DFT results

With HSE06, we obtain for Cu2In2SiS6 (C2, monoclinic) a computed E_g^dir of 2.08 eV.
Calculations on Zn2SnGeSb4 (I-4, tetragonal) with HSE06 yield a computed E_g^dir of 0.48 eV.
Calculations on Lu3AlO6 (R-3, rhombohedral) with HSE06 yield a computed E_g^dir of 6.31 eV and a computed E_g^SOC of 6.11 eV.
Calculations on BeGeAsP (Cc) with HSE06 yield a computed E_g^dir of 1.71 eV.
With HSE06, we obtain for Y2SnTe4 (C2/m) a computed E_g^dir of 1.41 eV.
Calculations on LiDyW2O8 (P2/c, monoclinic) with HSE06 (remark: 4f levels left out) yield a computed E_g^dir of 5.32 eV and a computed E_g^SOC of 5.16 eV.
With HSE06, we obtain for YPO4 (P21/c) a computed E_g^dir of 7.68 eV. Experiment gives YPO4 (I41/amd) a band gap of 8.1 eV.
With HSE06, we obtain for Cu2HgSnSeS3 (Cm, monoclinic) a computed E_g^dir of 0.71 eV, a mass density of 5.76 g/cc and an E_hull (compound itself excluded from the hull) of 6 meV atom⁻¹.